## LiAsN2 [Pna21]
DFT-r2SCAN results
binding energy of a hydrogen-like donor: 93.5 meV
orbital radius of a hydrogen-like donor: 8.8 Å
static permittivity that screens a point charge: 8.7

## Mg₃HgTe₄ [R3m, rhombohedral]
r²SCAN+rVV10 results
binding energy of a hydrogen-like donor: 19.8 meV
orbital radius of a hydrogen-like donor: 36.9 Å
static permittivity that screens a point charge: 9.8

## Na₂CuP [Cmcm, orthorhombic]
DFT-r2SCAN results
binding energy of a hydrogen-like donor: 30.3 meV
orbital radius of a hydrogen-like donor: 16.7 Å
static permittivity that screens a point charge: 14.0

## Na2Zn2Se3 [C2/c]
DFT-r2SCAN results
binding energy of a hydrogen-like donor: 30.2 meV
orbital radius of a hydrogen-like donor: 23.7 Å
static permittivity that screens a point charge: 10.1

## AgZn₂AlSe₄ [I-42m, tetragonal]
r²SCAN+rVV10 results
binding energy of a hydrogen-like donor: 24.8 meV
orbital radius of a hydrogen-like donor: 32.0 Å
static permittivity that screens a point charge: 9.0

## Mg₄HgSe₅ [R3m, rhombohedral]
r²SCAN+rVV10 results
binding energy of a hydrogen-like donor: 35.0 meV
orbital radius of a hydrogen-like donor: 23.5 Å
static permittivity that screens a point charge: 8.8

## MgZnSe₂ [P-4m2, tetragonal]
r²SCAN+rVV10 results
binding energy of a hydrogen-like donor: 39.8 meV
orbital radius of a hydrogen-like donor: 22.7 Å
static permittivity that screens a point charge: 8.0

## Ba2TiS4 [Pnma]
r²SCAN+rVV10 results
binding energy of a hydrogen-like donor: 99.3 meV
orbital radius of a hydrogen-like donor: 5.42 Å
static permittivity that screens a point charge: 14.8